First-principles data

According to r²SCAN+D3(BJ), a sheet of MoSSe (space group Cm, no. 8) (1L) has an orientationally averaged effective hole mass (harmonic average) of 0.579 m_e. At the r²SCAN+D3(BJ) level, a sheet of AgBiOCl2 (space group Cmcm, no. 63) (1L) (remark: doubtful) shows an orientationally averaged effective hole mass (harmonic average) of 2.256 m_e. According to r²SCAN+D3(BJ), Sb4SSe2Te3 (space group Cm, no. 8) (remark: doubtful: the gap is so narrow that the bands may be inverted) has an orientationally averaged effective hole mass (harmonic average) of 0.174 m_e. According to r2SCAN, Ba4SnPbO8 (space group P2/m, no. 10) has an orientationally averaged effective hole mass (harmonic average) of 1.749 m_e. According to LDA, Ca4SiI4 (space group P-43m, no. 215) has an orientationally averaged effective hole mass (harmonic average) of 0.510 m_e and a highest phonon frequency at q = 0 for the cell used in the calculation of 236.6 cm-1. According to PBE+D3(BJ), In2BiGaO6 (space group R3, no. 146) has an orientationally averaged effective hole mass (harmonic average) of 2.087 m_e. According to mBJ, Lu2TaNbO8 (space group P2, no. 3) has an orientationally averaged effective hole mass (harmonic average) of 2.463 m_e. At the WC level, HfZrTi2S8 (space group P2) (remark: doubtful: the gap is so narrow that the bands may be inverted) shows an orientationally averaged effective hole mass (harmonic average) of 0.169 m_e.